Computed values

transition-state theory with Eckart tunneling on r²SCAN-D4//ωB97X-D3(BJ) predicts that the gas-phase reaction MoH2Cp2 + Si(O)(OSiH3)2 → MoH(OSiH(OSiH3)2)Cp2 (second reactant: a molecular model of a silanone, which is an Si=O; surface modeled: silica) (remark: not checked against measurements; overstated, as the saddle lies below the reactants) has a log10 of the rate constant in cm³ molecule⁻¹ s⁻¹ (100 °C, high-pressure limit) of -11.4, a log10 of the rate constant in cm³ molecule⁻¹ s⁻¹ (200 °C, high-pressure limit) of -12.4, a log10 of the rate constant in cm³ molecule⁻¹ s⁻¹ (300 °C, high-pressure limit) of -13.0 and a log10 of the rate constant in cm³ molecule⁻¹ s⁻¹ (400 °C, high-pressure limit) of -13.4. transition-state theory with Eckart tunneling on ωB97M-V//ωB97X-D3(BJ) predicts that the gas-phase ligand exchange HfI4 + Si2H6 → HfHI3 + SiH3SiH2I (remark: not checked against measurements) has a log10 of the rate constant in cm³ molecule⁻¹ s⁻¹ (100 °C, high-pressure limit) of -28.2, a log10 of the rate constant in cm³ molecule⁻¹ s⁻¹ (200 °C, high-pressure limit) of -25.3, a log10 of the rate constant in cm³ molecule⁻¹ s⁻¹ (300 °C, high-pressure limit) of -23.4 and a log10 of the rate constant in cm³ molecule⁻¹ s⁻¹ (400 °C, high-pressure limit) of -22.0. transition-state theory with Eckart tunneling on ωB97M-V//ωB97X-D3(BJ) gives the gas-phase reaction HCl + Si(OSiH3)3 → H + SiCl(OSiH3)3 (second reactant: a molecular model of an E′ centre, which is a threefold Si with an unpaired electron; surface modeled: silica) (remark: not checked against measurements) a log10 of the rate constant in cm³ molecule⁻¹ s⁻¹ (100 °C, high-pressure limit) of -18.8, a log10 of the rate constant in cm³ molecule⁻¹ s⁻¹ (200 °C, high-pressure limit) of -17.6, a log10 of the rate constant in cm³ molecule⁻¹ s⁻¹ (300 °C, high-pressure limit) of -16.7 and a log10 of the rate constant in cm³ molecule⁻¹ s⁻¹ (400 °C, high-pressure limit) of -16.1. transition-state theory with Eckart tunneling on PW6B95-D3(BJ)//ωB97X-D3(BJ) gives VOCl3 + AlH3 → VH(O)Cl2 + AlH2Cl (gas-phase ligand exchange) (remark: not checked against measurements; in ωB97M-V at 300 °C it's limited by collisions, so only an upper bound; overstated, as the saddle lies below the reactants; the pair may be trapped as a complex) a log10 of the rate constant in cm³ molecule⁻¹ s⁻¹ (100 °C, high-pressure limit) of -9.4, a log10 of the rate constant in cm³ molecule⁻¹ s⁻¹ (200 °C, high-pressure limit) of -9.3, a log10 of the rate constant in cm³ molecule⁻¹ s⁻¹ (300 °C, high-pressure limit) of -9.3 and a log10 of the rate constant in cm³ molecule⁻¹ s⁻¹ (400 °C, high-pressure limit) of -9.5. transition-state theory with Eckart tunneling on ωB97M-V//ωB97X-D3(BJ) gives the RhCl2 + HCl abstraction channel of the gas-phase H + RhCl3 reaction (remark: not checked against measurements; in ωB97M-V at 300 °C it's limited by collisions, so only an upper bound; a ground state's spin is unsure; needs a change of spin, so may be far slower; overstated, as the saddle lies below the reactants) a log10 of the rate constant in cm³ molecule⁻¹ s⁻¹ (100 °C, doublet path, high-pressure limit) of -8.7, a log10 of the rate constant in cm³ molecule⁻¹ s⁻¹ (200 °C, doublet path, high-pressure limit) of -8.6, a log10 of the rate constant in cm³ molecule⁻¹ s⁻¹ (300 °C, doublet path, high-pressure limit) of -8.6 and a log10 of the rate constant in cm³ molecule⁻¹ s⁻¹ (400 °C, doublet path, high-pressure limit) of -8.5. transition-state theory with Eckart tunneling on PBE0-D3(BJ)//ωB97X-D3(BJ) predicts that gas-phase abstraction from MoO2F2 by SiH3 to form MoO2F and SiH3F (remark: not checked against measurements; a far lower saddle may exist; overstated, as the saddle lies below the reactants) has a log10 of the rate constant in cm³ molecule⁻¹ s⁻¹ (100 °C, high-pressure limit) of -12.5, a log10 of the rate constant in cm³ molecule⁻¹ s⁻¹ (200 °C, high-pressure limit) of -12.7, a log10 of the rate constant in cm³ molecule⁻¹ s⁻¹ (300 °C, high-pressure limit) of -12.8 and a log10 of the rate constant in cm³ molecule⁻¹ s⁻¹ (400 °C, high-pressure limit) of -12.9. transition-state theory with Eckart tunneling on PBE0-D3(BJ)//ωB97X-D3(BJ) predicts that the gas-phase reaction Hf(CH3O)(MeCp)2(CH3) + C6H5OH → Hf(OC6H5)(CH3O)(MeCp)(CH3) + MeCpH (second reactant: a molecular model of a phenolic hydroxyl; surface modeled: an oxidised carbon mask, or a resist; MeCpH: 1-methylcyclopentadiene) (remark: not checked against measurements; part of the path wasn't followed, so the barrier may be higher) has a log10 of the rate constant in cm³ molecule⁻¹ s⁻¹ (100 °C, high-pressure limit) of -22.2, a log10 of the rate constant in cm³ molecule⁻¹ s⁻¹ (200 °C, high-pressure limit) of -21.0, a log10 of the rate constant in cm³ molecule⁻¹ s⁻¹ (300 °C, high-pressure limit) of -20.2 and a log10 of the rate constant in cm³ molecule⁻¹ s⁻¹ (400 °C, high-pressure limit) of -19.6. transition-state theory with Eckart tunneling on PW6B95-D3(BJ)//ωB97X-D3(BJ) gives WF6 + Zn(C2H5)2 → W(C2H5)F5 + Zn(C2H5)F (gas-phase ligand exchange) (remark: not checked against measurements) a log10 of the rate constant in cm³ molecule⁻¹ s⁻¹ (100 °C, high-pressure limit) of -22.1, a log10 of the rate constant in cm³ molecule⁻¹ s⁻¹ (200 °C, high-pressure limit) of -20.6, a log10 of the rate constant in cm³ molecule⁻¹ s⁻¹ (300 °C, high-pressure limit) of -19.6 and a log10 of the rate constant in cm³ molecule⁻¹ s⁻¹ (400 °C, high-pressure limit) of -18.9. transition-state theory with Eckart tunneling on r²SCAN-D4//ωB97X-D3(BJ) gives the gas-phase reaction WF6 + HOSiH2OSiH2OH → W(OSiH2OSiH2OH)F5 + HF (second reactant: a molecular model of a pair of neighbouring silanols; surface modeled: silica) (remark: not checked against measurements; a proton relay through the neighboring OH wasn't searched, and can be far lower) a log10 of the rate constant in cm³ molecule⁻¹ s⁻¹ (100 °C, high-pressure limit) of -21.6, a log10 of the rate constant in cm³ molecule⁻¹ s⁻¹ (200 °C, high-pressure limit) of -20.3, a log10 of the rate constant in cm³ molecule⁻¹ s⁻¹ (300 °C, high-pressure limit) of -19.5 and a log10 of the rate constant in cm³ molecule⁻¹ s⁻¹ (400 °C, high-pressure limit) of -18.9. transition-state theory with Eckart tunneling on ωB97M-V//ωB97X-D3(BJ) predicts that the gas-phase reaction of RhCl(PF3) with SiH4 giving the oxidative-addition product RhH(SiH3)Cl(PF3) (remark: this method missed its lab check on rates; needs a change of spin, so may be far slower; may be far slower at low pressure; a path in another spin may be far faster) has a log10 of the rate constant in cm³ molecule⁻¹ s⁻¹ (100 °C, triplet path, high-pressure limit) of -21.6, a log10 of the rate constant in cm³ molecule⁻¹ s⁻¹ (200 °C, triplet path, high-pressure limit) of -19.7, a log10 of the rate constant in cm³ molecule⁻¹ s⁻¹ (300 °C, triplet path, high-pressure limit) of -18.3 and a log10 of the rate constant in cm³ molecule⁻¹ s⁻¹ (400 °C, triplet path, high-pressure limit) of -17.4. transition-state theory with Eckart tunneling on ωB97M-V//ωB97X-D3(BJ) gives gas-phase abstraction from SiH3N(CH3)2 by NH2 to form SiH2N(CH3)2 and NH3 a log10 of the rate constant in cm³ molecule⁻¹ s⁻¹ (100 °C, high-pressure limit) of -15.1, a log10 of the rate constant in cm³ molecule⁻¹ s⁻¹ (200 °C, high-pressure limit) of -14.6, a log10 of the rate constant in cm³ molecule⁻¹ s⁻¹ (300 °C, high-pressure limit) of -14.3 and a log10 of the rate constant in cm³ molecule⁻¹ s⁻¹ (400 °C, high-pressure limit) of -14.1. transition-state theory with Eckart tunneling on PW6B95-D3(BJ)//ωB97X-D3(BJ) predicts that SiF4 + Al(CH3)3 → SiF3CH3 + Al(CH3)2F (gas-phase ligand exchange) (remark: not checked against measurements) has a log10 of the rate constant in cm³ molecule⁻¹ s⁻¹ (100 °C, high-pressure limit) of -18.1, a log10 of the rate constant in cm³ molecule⁻¹ s⁻¹ (200 °C, high-pressure limit) of -17.3, a log10 of the rate constant in cm³ molecule⁻¹ s⁻¹ (300 °C, high-pressure limit) of -16.7 and a log10 of the rate constant in cm³ molecule⁻¹ s⁻¹ (400 °C, high-pressure limit) of -16.3.